r2SCAN+U+rVV10 gives Ni3(Se2O7)(SeO4)2 [Cmcm] a bulk elastic modulus of 64 GPa. r2SCAN+rVV10 gives Ba2SnP2Te [Pnma] a bulk elastic modulus of 21 GPa. DFT (r2SCAN) predicts that CaBi2Se4 [Imma] has a bulk elastic modulus of 41 GPa. DFT (r2SCAN) gives ordered PtGe0.5Si0.5 [P21/m] a bulk elastic modulus of 169 GPa. DFT (r2SCAN) predicts that La3Cu3Sb4 [I-43d] has a bulk elastic modulus of 74 GPa. DFT (PBEsol) gives Cu2NiAl [I4/mmm] a bulk elastic modulus of 169 GPa. DFT (r2SCAN) gives ScIn7O12 [R3] a bulk elastic modulus of 178 GPa. DFT (r2SCAN) gives LaRuIrSi2 [I-4m2] a bulk elastic modulus of 141 GPa.